Simulation summary

When carbon diffusing interstitially in TiSi in Pnma, No. 62 ([001] direction, where diffusivity is lowest) is calculated with r²SCAN + harmonic transition-state theory (remark: not checked against measurements; reaching this path from the most stable site may cost more), the log₁₀[D(100 °C)/(m² s⁻¹)] is -30.2, the log₁₀[D(400 °C)/(m² s⁻¹)] is -19.5, the log₁₀[D(800 °C)/(m² s⁻¹)] is -14.5, the diffusion Ea (local Arrhenius slope, 400 °C) is 1.78 eV and the log10 of the diffusion pre-exponential factor D0 (m²/s) at 400 °C is -6.2.

We ran r²SCAN + harmonic transition-state theory on hydrogen diffusing interstitially in RuAl in Pm-3m, No. 221 (excl. tunneling effects) (remark: not checked against measurements) and found that its log₁₀[D(100 °C)/(m² s⁻¹)] is -8.7, its log₁₀[D(400 °C)/(m² s⁻¹)] is -7.8, its log₁₀[D(800 °C)/(m² s⁻¹)] is -7.3, its diffusion Ea (local Arrhenius slope, 400 °C) is 0.15 eV and its log10 of the diffusion pre-exponential factor D0 (m²/s) at 400 °C is -6.6.